Computed values

According to hybrid DFT (HSE06), C24H36N2O6 [P-1] has a computed VBM–CBM gap of 3.75 eV.

According to hybrid DFT (HSE06), C11H12N2OS [P-1] has a computed VBM–CBM gap of 4.21 eV.

At the hybrid DFT (HSE06) level, As1 Cs2 Li1 S4 [Fddd] shows a computed VBM–CBM gap of 3.27 eV.

At the DFT (r2SCAN) level, Au1 Bi1 Pd1 [Cmcm] shows a computed VBM–CBM gap of 0.00 eV.

According to DFT (r2SCAN), B1 Rh3 Tb1 [Pm-3m] (remark: 4f levels left out) has a computed VBM–CBM gap of 0.00 eV.

According to DFT (r2SCAN), Ag2 Ba1 Pt3 [P6/mmm] has a computed VBM–CBM gap of 0.00 eV.

According to GW (G₀W₀@r2SCAN), MgB12C2 [Imma] has a computed VBM–CBM gap of 3.18 eV.

According to r2SCAN+rVV10, Tl2PaZr2Se6 [C2/m] has a computed VBM–CBM gap of 0.00 eV.

According to DFT (r2SCAN), Ag1 Co2 Sc3 [P4/mmm] has a computed VBM–CBM gap of 0.00 eV.

According to DFT (r2SCAN), K2Sn(OH)6 (potassium stannate trihydrate) [R-3] has a computed VBM–CBM gap of 4.61 eV.

At the hybrid DFT (HSE06) level, Be1 Ga4 Mn1 Se8 [P-4] shows a computed VBM–CBM gap of 2.69 eV.

At the DFT (r2SCAN) level, In1 Mg2 Rh4 Sc1 [P4/mmm] shows a computed VBM–CBM gap of 0.00 eV.

According to r2SCAN+U, NaCoGaF6 [P-31c] has a computed VBM–CBM gap of 4.04 eV.

According to hybrid DFT (HSE06), Ba1 La1 Te4 [C2/m] has a computed VBM–CBM gap of 0.00 eV.

At the hybrid DFT (HSE06) level, Ag(O2)F2 [C2/m] shows a computed VBM–CBM gap of 2.35 eV.

According to hybrid DFT (HSE06), P1 S4 V1 [C2/m] has a computed VBM–CBM gap of 1.88 eV.